Simulation summary

Compound & Symmetry & Theory & Plasma frequency [eV] & Rms Fermi velocity [×10⁵ m/s] & Resistivity times mean free path [×10⁻¹⁶ Ω m²] & Lowest plasma frequency [eV] & Highest plasma frequency [eV] & Resistivity times mean free path along best axis [×10⁻¹⁶ Ω m²] \\
\hline
orthorhombic In2ZnAu & Amm2, no. 38 & r²SCAN & 8.10 & 13.2 & 10.2 & 7.48 & 8.41 & 9.27 \\
orthorhombic Zn3CaSr & Cmcm, no. 63 & r²SCAN & 4.41 & 5.12 & 14.6 & 3.65 & 5.03 & 11.5 \\